Computed values

| compound | symmetry | case | theory | remark | result |
|---|---|---|---|---|---|
| spinel cadmium chromium selenide | - | neutral Se interstitial, 28-atom supercell, referenced to the pure elements | LDA | doubtful: it includes the strain energy of another functional's geometry | E_f 1.52 eV |
| niobium iron antimonide half-Heusler(110) surface | - | 10.5 Å thick | LDA | doubtful: it includes the strain energy of another functional's geometry | surface formation energy 2.36 J m-2 |
| CoCuSn2 | P-3m1 | - | GGA-PBEsol | - | electronic density of states near the Fermi level (within about 0.4 eV) 0.642 states/eV per atom; isotropic shear modulus μ (Hill approximation) 47.13 GPa; modulus of elasticity (Hill average) 124.3 GPa; elastic stiffness c11 160.8 GPa; elastic stiffness c12 97.55 GPa; elastic stiffness c13 81.73 GPa |
| Sb2SeTe2 | Cm | sheet, 2 layers | r²SCAN+rVV10 | doubtful | E_vac − E_CBM 4.67 eV |
| ordered MoS1.5Se0.5 | P21/m | 2D sheet, thickness of 3 layers | HSE | doubtful | ionisation energy 5.44 eV |
| Ni2AuSn(110) surface | Fm-3m | 8.6 Å thick | GGA-PBEsol | - | surface formation energy 1.25 J m-2 |
| Hf5CN4 | Immm | - | MACE-MPA-0 (machine-learned potential) | - | isotropic shear modulus μ (Hill approximation) 158.9 GPa; modulus of elasticity (Hill average) 402.2 GPa; ν_H 0.266 |
| palladium diarsenide | Pa-3 | - | r²SCAN | - | electronic density of states near the Fermi level (within about 0.4 eV) 0.224 states/eV per atom |
| Pb4SnS2Se3 | C2/m | neutral O at an interstitial site, 30-atom supercell, referenced to the pure elements | MACE-MPA-0 (machine-learned potential) | - | E_f -0.80 eV |
| half-Heusler TiPtSn | - | neutral O at an interstitial site, 24-atom supercell, referenced to the pure elements | SCAN | doubtful: it includes the strain energy of another functional's geometry | E_f -0.50 eV |
| ordered InSe0.75S0.25 | Cm | - | PBE+D3(BJ) | - | mean interlayer distance 8.250 angstrom |
| TiWO4 | Pc | - | GGA-PBEsol | - | mean interatomic distance between titanium and its 7 nearest neighbouring atoms 2.051 angstrom |
| PbRuO4 | P-421m | - | GGA-PBE | - | electronic density of states near the Fermi level (within about 0.4 eV) 0.458 states/eV per atom |
| IrCu | R-3m | (11-20) surface, 5.3 Å film | r²SCAN | - | E_vac − E_F 5.00 eV |
| RuNiSi4 | P4/mmm | - | GGA-PBE | - | cell parameter a 3.886 angstrom; c lattice constant 5.667 angstrom |
| LaPd2Sb2(100) surface | P4/nmm | 6.9 Å thick | r²SCAN | - | E_vac − E_F 4.13 eV |